compound, symmetry, system, functional, remark, mean atomic volume [Å³ per atom]
niobium molybdenum oxide (Nb2MoO8), "C2/m, no. 12", -, PET-OMAD-S (machine-learned potential), -, 14
Heusler Co2MnGa, "Fm-3m, no. 225", -, AM05, -, 11
Ba2Li3Se2Te2, "I4/mmm, no. 139", -, PET-OMAD-S (machine-learned potential), -, 27
CaGe4O4, "I4_1/amd, no. 141", -, DFT (r2SCAN), -, 23
sodium zinc bismuth antimonide (NaZnBiSb), "I4/mmm, no. 139", -, DFT (LDA), doubtful: it relaxed to a cell whose proportions differ from the given one's by over 8%, 24
C6F8O4, "P-1, no. 2", +3% strain applied along the [100] axis, r2SCAN+D3(BJ), -, 12
rubidium molybdenum tungsten chloride (Rb2MoWCl12), "R-3m, no. 166", biaxially strained by +4.5% in the (0001) plane, DFT (PBEsol), -, 29
Ti6Al3C2N, "P6_322, no. 182", biaxially strained by +0.75% in the (0001) plane, DFT (r2SCAN), -, 14